Computed values

1. monoclinic F2 Nb1 O8 Ta1 Zr2 (P2, monoclinic), +1.5% biaxial strain in the (001) plane: HSE06 first-shell Zr bond distance (max.) 2.379 Å, out-of-plane strain normal to (001) -1.088 %
2. monoclinic S6 Te2 Zr1 (C2/m, monoclinic), -1% biaxial strain in the (001) plane: r²SCAN+D3(BJ) first-shell Zr bond distance (max.) 2.581 Å, out-of-plane strain normal to (001) 0.454 %
3. orthorhombic Au1 Pd1 Rh1 Zr1 (Pmmm, orthorhombic), +1.6% uniaxial strain along [010]: r²SCAN first-shell Zr bond distance (max.) 2.934 Å, mean transverse strain ε_trans -0.532 %
4. monoclinic Cl2 I4 Rb2 Zr1 (C2/m, monoclinic), +0.5% biaxial strain in the (001) plane: HSE06 first-shell Zr bond distance (max.) 2.435 Å, out-of-plane strain normal to (001) -0.553 %